Calculated properties

Formula & Space group & Case & Functional & Surface energy per unit area [J/m2] \\
\hline
Li2BaMnV2O8 & P-3 & (10-10) surface & r2SCAN+U & 0.8 \\
PdSnSe$_{2}$ & Imma & (100) surface plane & r2SCAN+rVV10 & 0.3 \\
Ba$_{2}$SiSe$_{4}$ & P2$_{1}$/m & (011) surface plane & r2SCAN & 0.3 \\
La$_{3}$Al$_{2}$ & Imm2 & (013) surface plane & r2SCAN & 0.9 \\
Tb$_{2}$RhAl$_{3}$ & P6$_{3}$/mmc & (10$\bar{1}$0) surface plane & r2SCAN & 1.3 \\
orthorhombic perovskite CdHfO$_{3}$ & - & (140) surface plane & r2SCAN & 1.4 \\
Li$_{2}$MnSiS$_{4}$ & I$\bar{4}$ & (112) surface plane & r2SCAN & 0.7 \\
CuGaTeS & Cc & (110) surface plane & r2SCAN & 0.4 \\